DFT results

Cl at the Ir/TaN coincidence phase boundary, (111) plane of Ir against the Ta-terminated (0001) plane of WC-type TaN, lowest-energy site, one solute atom per 1.02 nm², 16:13 surface unit cell match, twist angle 13.9°, TaN strain 2.7% and 2.7%; r2SCAN (remark: an idealized interface, with no sites tried inside the TaN); r_min(Cl–Ir) measured from the solute: 2.29 angstrom; r_min(Cl–Ta) measured from the solute: 2.35 angstrom; QTAIM charge of the Cl solute: -0.56 e; V_Vor(Cl solute): 15.4 Å³
Cl at the coincidence interface of Ir(111) with β-Si3N4(0001), most stable site, one solute atom per 1.60 nm², matched at 25:3 surface cells, rotated by 30°, Si3N4 strained by 3.2% and 3.2%; r2SCAN (remark: an idealized interface, with no sites tried inside the Si3N4); r_min(Cl–Ir) measured from the solute: 2.30 angstrom; r_min(Cl–N) measured from the solute: 2.78 angstrom; r_min(Cl–Si) measured from the solute: 2.84 angstrom; QTAIM charge of the Cl solute: -0.46 e; V_Vor(Cl solute): 17.8 Å³